DFT results

When W2GaC [P63/mmc] is calculated with MS1, the electronic density of states near the Fermi level (within about 0.2 eV) is 0.512 states/eV per atom.
We ran PET-OMat-S+D3(BJ) (machine-learned potential) on In3Se2S [P3m1] (under an applied pressure of 3 GPa) and found that its bulk modulus is 48 GPa.